Simulation summary

the gas-phase dissociation MoCl(CO)2 → Mo(CO)2 + Cl by r2SCAN-D4//ωB97X-D3(BJ) (remark: not checked against measurements; a ground state's spin is unsure) -> bond dissociation energy at 0 K 4.32 eV
MoCl<sub>5</sub> + NH<sub>2</sub> dissociation channel of the isolated MoCl<sub>5</sub>(NH<sub>2</sub>) molecule by B2GP-PLYP-D3(BJ)//ωB97X-D3(BJ) (remark: not checked against measurements) -> bond dissociation energy at 0 K 1.74 eV
gas-phase dissociation SiPhCl3 → SiPhCl2 + Cl by r2SCAN-D4//ωB97X-D3(BJ) (remark: not checked against measurements) -> bond dissociation energy at 0 K 4.60 eV
AlCl + NH<sub>2</sub> dissociation channel of the isolated AlCl(NH<sub>2</sub>) molecule by B2GP-PLYP-D3(BJ)//ωB97X-D3(BJ) (remark: not checked against measurements) -> bond dissociation energy at 0 K 2.49 eV
the gas-phase dissociation GaMe3(NH3) → GaMe2(NH3) + CH3 by PBE0-D3(BJ)//ωB97X-D3(BJ) (remark: not checked against measurements) -> bond dissociation energy at 0 K 3.23 eV
reaction CFClBrI(g) → CClBrI(g) + F(g) by ωB97M-V//ωB97X-D3(BJ) (remark: not checked against measurements) -> bond dissociation energy at 0 K 4.44 eV
gas-phase dissociation GeMe3(StBu) → GeMe2(StBu) + CH3 by B2GP-PLYP-D3(BJ)//ωB97X-D3(BJ) (remark: not checked against measurements) -> bond dissociation energy at 0 K 3.25 eV
dissociation of gaseous Mg(NH<sub>2</sub>) into Mg and NH<sub>2</sub> by PBE0-D3(BJ)//ωB97X-D3(BJ) (remark: not checked against measurements) -> bond dissociation energy at 0 K 1.91 eV
reaction Si(SiH<sub>3</sub>)Cl<sub>2</sub>(g) → Si(SiH<sub>3</sub>)Cl(g) + Cl(g) by r2SCAN-D4//ωB97X-D3(BJ) (remark: not checked against measurements) -> bond dissociation energy at 0 K 3.87 eV
gas-phase dissociation AlCl2(NMe2) → AlCl2 + NMe2 by CCSD(T)//ωB97X-D3(BJ) (remark: not checked against measurements) -> bond dissociation energy at 0 K 4.08 eV
the gas-phase dissociation OsO2Cl2 → OsOCl2 + O by B2GP-PLYP-D3(BJ)//ωB97X-D3(BJ) (remark: not checked against measurements) -> bond dissociation energy at 0 K 4.94 eV
reaction GeH<sub>3</sub>F(g) → GeH<sub>2</sub>F(g) + H(g) by CCSD(T)//ωB97X-D3(BJ) (remark: not checked against measurements) -> bond dissociation energy at 0 K 3.63 eV
gas-phase dissociation Ga(MeCp) → Ga + MeCp by B2GP-PLYP-D3(BJ)//ωB97X-D3(BJ) (remark: not checked against measurements) -> bond dissociation energy at 0 K 3.64 eV
reaction PF<sub>2</sub>(g) → PF(g) + F(g) by B2GP-PLYP-D3(BJ)//ωB97X-D3(BJ) (remark: not checked against measurements) -> bond dissociation energy at 0 K 5.05 eV
the gas-phase dissociation 4-MeC6H4NH2 → C7H8N (SMILES Cc1ccc([NH])cc1) + H, parent molecule: 4-methylaniline by ωB97M-V//ωB97X-D3(BJ) (remark: not checked against measurements) -> bond dissociation energy at 0 K 3.83 eV
CuCl + NH<sub>2</sub> dissociation channel of the isolated CuCl(NH<sub>2</sub>) molecule by r2SCAN-D4//ωB97X-D3(BJ) (remark: not checked against measurements; the double hybrid and the other functionals disagree) -> bond dissociation energy at 0 K 2.81 eV
the gas-phase dissociation SiCl3(NCO) → SiCl3 + NCO by r2SCAN-D4//ωB97X-D3(BJ) (remark: not checked against measurements) -> bond dissociation energy at 0 K 4.83 eV
reaction BCl<sub>2</sub>(OH)(g) → BCl(OH)(g) + Cl(g) by ωB97M-V//ωB97X-D3(BJ) (remark: not checked against measurements) -> bond dissociation energy at 0 K 5.22 eV
the gas-phase dissociation MnH → Mn + H by ωB97M-V//ωB97X-D3(BJ) (remark: not checked against measurements; a ground state's spin is unsure) -> bond dissociation energy at 0 K 1.44 eV
reaction TaF<sub>3</sub>(g) → TaF<sub>2</sub>(g) + F(g) by ωB97M-V//ωB97X-D3(BJ) (remark: not checked against measurements; a ground state's spin is unsure) -> bond dissociation energy at 0 K 6.70 eV
gas-phase dissociation GaMe3(OH2) → GaMe2(OH2) + CH3 by PBE0-D3(BJ)//ωB97X-D3(BJ) (remark: not checked against measurements) -> bond dissociation energy at 0 K 3.20 eV
reaction ReH<sub>3</sub>(g) → ReH<sub>2</sub>(g) + H(g) by CCSD(T)//ωB97X-D3(BJ) (remark: not checked against measurements; a ground state's spin is unsure) -> bond dissociation energy at 0 K 2.56 eV
the gas-phase dissociation AlH3(py) → AlH3 + pyridine, py: pyridine by r2SCAN-D4//ωB97X-D3(BJ) (remark: not checked against measurements) -> bond dissociation energy at 0 K 1.32 eV
gas-phase dissociation Me-amd → CH3NCNCH3 + CH3, parent molecule: the neutral radical of the N,N'-dimethylacetamidinato ligand by B2GP-PLYP-D3(BJ)//ωB97X-D3(BJ) (remark: not checked against measurements) -> bond dissociation energy at 0 K 0.88 eV